Calculated properties

- Zn3SeTe2 (P3m1): Stillinger-Weber (force field) volume per atom 26.5 Å3/atom